Calculated properties

formula & space group & theory & remark & result \\
\hline
SrLa8Co4 & I4/m & DFT-r2SCAN & - & elastic constant (C11) 30.5 GPa; elastic constant (C12) 24.4 GPa; elastic constant (C13) 28.6 GPa; elastic constant (C33) 46.1 GPa; elastic constant (C44) 11.6 GPa; elastic constant (C66) 13.5 GPa \\
Na3PuSb2Te6 & C2/m & r2SCAN+rVV10 & - & electron mass (at 9° from a) 7.5 m_e; electron mass (along b) 8.2 m_e; electron mass (at 9° from the normal to the ab plane) 29 m_e \\
BaCe2CoN4 & Cmcm & DFT-r2SCAN & - & hole mass (along a) 2.0 m_e; hole mass (along c) 5.0 m_e \\
Sc6SbSe3 & P2_1/m & DFT-r2SCAN & metallic, and in good metals electrons carry most of the heat & bulk over shear modulus 2.07; longitudinal sound speed 4.95 km/s; transverse sound speed 2.69 km/s; mean sound speed 3.00 km/s; Debye temperature 317 K; minimum lattice thermal conductivity 0.72 W/(m K) \\
AgCo(SO4)2 & P-1 & r2SCAN+U & - & electron mass (at 13° from b) 24 m_e \\
Mg2Pt5B & I4mm & DFT-r2SCAN & - & states at Fermi level with spin-orbit coupling 0.37 per eV per atom; cohesive energy with spin-orbit coupling 5.05 eV/atom \\
Fe3Pt7 & C2/m & DFT-r2SCAN & - & nearest neighbours (Fe–Pt) 2.59 Å \\
CsRbAu4P2 & I-4m2 & r2SCAN + spin-orbit coupling & - & r2SCAN gap with the coupling 1.00 eV \\
Sc3Co2Ge4 & C2/m & DFT-r2SCAN & - & shear modulus 63.7 GPa; Young's modulus 160 GPa; Poisson ratio 0.26; density 6.09 g/cm³; hydrostatic bulk modulus 110 GPa; universal anisotropy index 0.56 \\
Zr2Rh3Pd3 & Pmmm & DFT-r2SCAN & - & energy of formation -0.8 eV/atom \\
Y2CrPt4Ge3 & P-4m2 & DFT-r2SCAN & - & elastic constant (C11) 183 GPa; elastic constant (C12) 92.6 GPa; elastic constant (C13) 137 GPa; elastic constant (C33) 199 GPa; elastic constant (C44) 41.4 GPa; elastic constant (C66) 4.0 GPa \\
Cs3Tl2Cl9 & R-3c & r2SCAN+rVV10 & - & electrons per atom (filled shells, Cs 5p) 6.0; band centre from the valence band top (filled shells, Cs 5p) -5.72 eV; electrons per atom (filled shells, Tl 6s) 1.0; band centre from the valence band top (filled shells, Tl 6s) -5.46 eV; electrons per atom (filled shells, Tl 6p) 1.3; electrons per atom (filled shells, Cl 3p) 5.5 \\
Ca2CuRhN2 & Pmmm & DFT-r2SCAN & - & energy of formation -0.7 eV/atom \\
GaAl3N4 & Pmn2_1 & DFT-r2SCAN & - & distance to the next valence band 0.03 eV \\
CaFe2Cl8 & C2/c & DFT-HSE06 & - & theoretical least direct gap 3.63 eV \\
MnNi2 & I41/amd & DFT-r2SCAN & metallic, and in good metals electrons carry most of the heat & bulk over shear modulus 2.05; longitudinal sound speed 5.89 km/s; transverse sound speed 3.21 km/s; mean sound speed 3.58 km/s; Debye temperature 471 K; minimum lattice thermal conductivity 1.3 W/(m K) \\
Ca2Au3Sn & Pmm2 & DFT-r2SCAN & - & mean Bader basin volume (Ca) 13.8 Å³; mean Bader basin volume (Au) 28.1 Å³; mean Bader basin volume (Sn) 27.7 Å³ \\
NaPbO(AsO4) & C2/c & DFT-r2SCAN & - & hole mass (at 19° from c) 2.2 m_e; hole mass (at 19° from the normal to the bc plane) 4.5 m_e; hole mass (along b) 10 m_e \\
Mn3FeN & Pm-3m & DFT-r2SCAN & - & absorption of a small sphere in water (400 to 700 nm) 16 μm²/μm³; absorption of a small sphere in water (700 to 1350 nm) 5.6 μm²/μm³ \\
C2H10O3S & P2_1/c & r2SCAN+rVV10 & - & hole mass (at 21° from [101]) 3.3 m_e; hole mass (at 9° from [10−1]) 12 m_e; hole mass (along b) 22 m_e \\
C14H10N4O4 & P-1 & DFT-HSE06 & - & theoretical band gap 4.1 eV \\
Heusler Co2VSi & - & DFT-r2SCAN & - & mean Bader basin volume (Co) 11.6 Å³; mean Bader basin volume (V) 8.9 Å³; mean Bader basin volume (Si) 12.5 Å³ \\
Zr5Fe2 & C2/c & DFT-r2SCAN & - & volume 20 Å³/atom \\
La2Se2S & Cmc2_1 & r2SCAN+rVV10 & - & bulk modulus 61 GPa \\
CaRhPdGe2 & I-4m2 & DFT-r2SCAN & - & absorption of a small sphere in water (400 to 700 nm) 23 μm²/μm³; absorption of a small sphere in water (700 to 1350 nm) 6.5 μm²/μm³ \\
Ba2V3F10 & C2/m & r2SCAN+U & - & elastic constant (C44) 30.5 GPa; elastic constant (C55) 22.7 GPa; elastic constant (C66) 29.6 GPa; elastic constant (C15) -1.4 GPa; elastic constant (C25) 1.3 GPa; elastic constant (C35) 8.8 GPa \\
AgSbTe & C2/m & r2SCAN+rVV10 & - & interband ε2 (0.5 eV) 20; interband ε2 (0.75 eV) 16; interband ε2 (1 eV) 12; interband ε2 (1.25 eV) 12; interband ε2 (1.5 eV) 14; interband ε2 (2 eV) 21 \\
Sc3Mg3Zn2 & R3m & DFT-r2SCAN & - & theoretical band gap 0.0 eV \\
MoPt2Cu & P4/mmm & DFT-r2SCAN & - & wavelength (dip in reflectance) 570 nm; reflectance (dip in reflectance) 58 % \\
PrZnSbO & P4/nmm & r2SCAN shifted to the HSE06 gap & - & refractive index at 589 nm (across c) 3.84; refractive index at 589 nm (along c) 3.48 \\
Li2TeBr6 & P-31m & r2SCAN+rVV10 & - & nearest neighbours (Li–Br) 2.72 Å; nearest neighbours (Te–Br) 2.72 Å \\
Mn2O3F & Imma & DFT-HSE06 & - & theoretical band gap 1.6 eV \\